Simulation summary

- NiAl2In intermetallic in P2/m: DFT-PBE shortest distance from In to its first shell of neighbours 2.605 Å, longest distance from In to its first shell of neighbours 3.054 Å
- AuAg7InSn intermetallic in Pm: DFT (r2SCAN) shortest distance from In to its first shell of neighbours 2.983 Å, longest distance from In to its first shell of neighbours 3.146 Å
- indium gallium aluminum oxide (In2GaAlO6) in Cm: DFT (r2SCAN) shortest distance from In to its first shell of neighbours 1.990 Å, longest distance from In to its first shell of neighbours 2.326 Å
- ordered In2S1.5Se1.5 in P2/m: r2SCAN+D3(BJ) shortest distance from In to its first shell of neighbours 2.525 Å, longest distance from In to its first shell of neighbours 2.910 Å
- In2AlPSb2 in C2/m: DFT-PBE shortest distance from In to its first shell of neighbours 2.751 Å, longest distance from In to its first shell of neighbours 3.140 Å
- indium gold sulfide (InAuS3) in C2/c: DFT-PBE shortest distance from In to its first shell of neighbours 2.579 Å, longest distance from In to its first shell of neighbours 2.955 Å
- ruthenium platinum indium antimonide (RuPtInSb) in Cm: DFT (r2SCAN) shortest distance from In to its first shell of neighbours 2.670 Å, longest distance from In to its first shell of neighbours 2.765 Å
- ordered Ga1.5In0.5O3 in Cm: DFT-PBE shortest distance from In to its first shell of neighbours 2.119 Å, longest distance from In to its first shell of neighbours 2.216 Å
- In7AlP2As6 in Pm: DFT-PBE shortest distance from In to its first shell of neighbours 2.575 Å, longest distance from In to its first shell of neighbours 2.690 Å
- indium gallium aluminum nitride (In2Ga3AlN6) in Pm: DFT-PBE shortest distance from In to its first shell of neighbours 2.105 Å, longest distance from In to its first shell of neighbours 2.189 Å
- Cd2InAl3O8 in Cm: DFT-PBEsol shortest distance from In to its first shell of neighbours 2.156 Å, longest distance from In to its first shell of neighbours 2.266 Å
- yttrium scandium indium nitride (YScIn2N4) in Pm: DFT (r2SCAN) shortest distance from In to its first shell of neighbours 2.295 Å, longest distance from In to its first shell of neighbours 2.396 Å